crystal & symmetry & functional & result \\
\hline
WMoS4 & P-6m2 & r2SCAN+rVV10 and r2SCAN & largest longitudinal e 0.09 C/m²; largest longitudinal d 0.5 pC/N; largest shear d 1.0 pC/N; size of hydrostatic d 0.0 pC/N; largest longitudinal g 3.8 mV m/N; largest thickness coupling k2 0.0 % \\
SnBSe3 & P1 & r2SCAN+rVV10 and r2SCAN & largest longitudinal e 1.05 C/m²; size of hydrostatic d 16.1 pC/N; largest thickness coupling k2 11.2 %; largest shear thickness coupling k2 12.6 %; largest clamped film e31f 1.04 C/m²; largest harvesting figure 7.4 GPa \\